First-principles data

PBE+D3(BJ) gives SnSi4C5 (R3m) (+0.75% biaxial strain in the (10-10) plane) an electron effective mass of 0.37 m_e.
GGA-PBE predicts that CsLaTi2O6 (P4/mmm) (remark: doubtful) has an electron effective mass of 0.66 m_e.
GGA-PBE gives Al$_{8}$P$_{7}$As (Pmm2, No. 25) (+2% uniaxial strain parallel to [010]) an electron effective mass of 0.34 m_e.
GLLB-SC gives Cs2AgBiCl6 double perovskite (Fm-3m) (-1.2% biaxial strain in the (111) plane) (remark: doubtful) an electron effective mass of 0.38 m_e.
GGA-PBE predicts that Zr$_{2}$HfSiO$_{8}$ (I$\bar{4}$, No. 82) (at 10 gigapascals) (remark: doubtful) has an electron effective mass of 1.47 m_e.
revTPSS predicts that Al$_{3}$Ga$_{2}$P$_{4}$As (R3m, No. 160) has an electron effective mass of 0.33 m_e.
SCAN predicts that YLaMgO$_{4}$ (I4mm, No. 107) has an electron effective mass of 0.54 m_e.
GGA-PBE gives Zn$_{3}$CdS$_{4}$ (P3m1, No. 156) (under +2.25% shear between [0001] and [11$\bar{2}$0]) an electron effective mass of 0.16 m_e.
r²SCAN predicts that Ti$_{2}$ScKO$_{6}$ (Amm2, No. 38) has an electron effective mass of 3.52 m_e.
WC gives Ga$_{3}$InO$_{6}$ (R3, No. 146) (biaxial ε$_{∥}$ = +3%, (0001) plane) an electron effective mass of 0.19 m_e.
GGA-PBE predicts that ZrTiO4 (P-4m2) (at 10 GPa) (remark: doubtful) has an electron effective mass of 0.98 m_e.
PBE+D3 predicts that beta-NaFeO2-type ZnGeN$_{2}$ has an electron effective mass of 0.17 m_e.
revTPSS gives SnGeO$_{4}$ (I4$_{1}$/a, No. 88) an electron effective mass of 0.15 m_e.
GGA-PBEsol predicts that beta-ZnP$_{2}$O$_{6}$ (+2% uniaxial strain parallel to [100]) has an electron effective mass of 0.52 m_e.
rev-vdW-DF2 predicts that InY$_{2}$N$_{3}$ (Immm, No. 71) has an electron effective mass of 0.38 m_e.
r²SCAN predicts that SnGeSi$_{2}$O$_{8}$ (P2/m, No. 10) has an electron effective mass of 0.30 m_e.
TPSS predicts that KYZr2O6 (P4/mmm) has an electron effective mass of 0.52 m_e.
LDA gives Be5CdO6 (Cm) an electron effective mass of 0.59 m_e.
GGA-PBEsol predicts that AlGaInN$_{3}$ (P3m1, No. 156) (under biaxial strain of +2.25% in the (0001) plane, other dimensions fixed) has an electron effective mass of 0.12 m_e.
GGA-PBE predicts that GaAlO3 (R3) (+2.25% biaxial strain in the (0001) plane, other dimensions held) has an electron effective mass of 0.30 m_e.
r²SCAN gives Cu$_{3}$ScSe$_{3}$ (R$\bar{3}$, No. 148) (at 5 gigapascals) an electron effective mass of 0.91 m_e.
PW91 predicts that a free-standing 2D crystal of Ga$_{2}$Te$_{2}$ClI (remark: doubtful: the k-points may have missed a band edge, or a crossing of bands) has an electron effective mass of 0.41 m_e.
GGA-PBEsol gives Ti$_{2}$SrBaO$_{6}$ (P4/mmm, No. 123) an electron effective mass of 0.55 m_e.
rev-vdW-DF2 gives double perovskite NbYBa$_{2}$O$_{6}$ (biaxial ε$_{∥}$ = +2%, (111) plane) (remark: doubtful: the result may have an error that comes from the set-up or the analysis) an electron effective mass of 0.64 m_e.
GGA-PBEsol gives Mg5ZnO6 (Cmmm) an electron effective mass of 0.32 m_e.
LDA predicts that Cd$_{5}$S$_{3}$Se$_{2}$ (R3m, No. 160) (under biaxial strain of +3% in the (0001) plane, other dimensions fixed) has an electron effective mass of 0.06 m_e.
optB88-vdW predicts that SiGe$_{3}$O$_{8}$ (C2, No. 5) (+3% uniaxial strain parallel to [100]) has an electron effective mass of 0.50 m_e.
GGA-PBE predicts that ZrSiC2 (R3m) (+1.6% uniaxial strain along [0001]) has an electron effective mass of 0.49 m_e.
GGA-PBE gives Ge$_{3}$Si$_{3}$N$_{8}$ (P$\bar{6}$, No. 174) an electron effective mass of 0.41 m_e.
LDA gives SnSi$_{5}$C$_{6}$ (C2, No. 5) (at 20 gigapascals) an electron effective mass of 0.29 m_e.
GGA-PBE predicts that a sheet of Bi4SeTe5 (-1% uniaxial strain along a shortest lattice vector) has an electron effective mass of 0.10 m_e.
GGA-PBE predicts that a free-standing 2D crystal of YLaGeI$_{2}$ (remark: doubtful: the gap is so narrow that the bands may be inverted) has an electron effective mass of 0.21 m_e.